low-density a-InGaZnO4 (ρ = 5.24 g/cm³), Ga atom (bonded to 4 O; 3.97 Å from the defect) at an O vacancy holding two H (charge 0; as two H on metals; the missing O was bonded to 2 In and 2 Zn; nearest metals Zn at 2.1 Å, In at 2.2 Å, Zn at 2.6 Å, In at 3.2 Å and Ga at 3.4 Å) | HSE06 on r2SCAN geometries (remark: such values missed their lab check; a learned potential made the glass; includes a lasting rearrangement of the glass) | quadrupole coupling C_Q of ⁷¹Ga: 20.8 MHz